DFT results

## Mo (molybdenum) (Im-3m), substitutional Al-S pair (both on Mo sites), separated by 3.07 Å, their lattice sites by 3.15 Å, 4 host atoms adjacent to both, 108-site supercell
PBEsol on rescaled r²SCAN geometries results
remark: the same calculation in r2SCAN missed its lab check on indium's pairs in Cu and Ag; may not be converged with the k-mesh
binding energy E_b (positive values indicate an attractive interaction): -0.099 eV